Crystal; Space group; System; Functional; Remark; Result
In4PAs2Sb; R3m; -; PET-OMAD-S (machine-learned potential); -; volume 29.0 Å³ per atom
Mg6ZnSn; Amm2; -; PBEsol; doubtful: it relaxed to a cell whose proportions differ from the given one's by over 8%; "electron-phonon coupling constant λ 0.568; electrons' mean free path at 300 K 7.716 nm"
SrAsH; P21/m; -; PET-OMAD-S (machine-learned potential); -; volume 21.3 Å³ per atom
In4Se5S; Pm; -; PBEsol; doubtful; "mean electronic relative permittivity 9.393; long-wavelength refractive index (mean over directions) 3.065"
NiCu2In; P4/mmm; -; r²SCAN; -; "density of states within about 0.2 eV of the Fermi level 0.455 states/eV per atom; mean Fermi velocity 6.295 10⁵ m/s; Drude plasma energy (mean over directions) 6.686 eV; Drude plasma energy (in the basal plane) 7.082 eV; Drude plasma energy (along c) 5.814 eV; resistivity times mean free path, ρλ (mean over directions) 7.974 10⁻¹⁶ Ω m²"
BaHOBr; P63mc; -; vdW-DF2; -; lowest optical phonon at the zone centre (negative if imaginary) 16.83 cm⁻¹
SrPb3S4; Cmmm; -; PBEsol; doubtful; mean electron mass 0.16 electron masses
Ba2SrCa; P4mm; -; r2SCAN+SOC; -; volume 57.1 Å³ per atom
MgCd2ZnSO3; Pm; -; HSE12s; without LO-TO splitting; top optical phonon 543 cm⁻¹
Si2CGe; I-42d; -1.5% biaxial strain in the (001) plane; LDA; -; volume 14.3 Å³ per atom
Au2Bi2O2SSe; P4mm; -; rVV10; doubtful: the gap is so narrow that the bands may be crossed or inverted; calculated band gap 0.10 eV
CuInAl2Ga2O8; Imm2; -; r2SCANh; -; calculated band gap 0.93 eV